First-principles data

* La2Au4GaGe3 (C222): r2SCAN electronic density of states near the Fermi level (within about 0.4 eV) 0.342 states/eV per atom